Calculated properties

When a surface Ge atom (bonded to 3 Ge, and to Ti of the adsorbate; 0.2 Å above the adsorbate-free surface's top heavy atom) beside the adsorbed product of the step Ge-H* + Ti(NMe2)4 → Ge-Ti(NMe2)3* + HNMe2 on Ge(100)-(2×1) with the dangling bond of every dimer atom saturated by one H (coverage 0.78 per nm²) is calculated with r²SCAN+rVV10 (remark: the product may have lower forms), the min. Ge-Ge bond distance is 2.48 Å, the longest Ge–Ge bond length is 2.53 Å and the surface–adsorbate Ge–Ti bond length is 2.68 Å.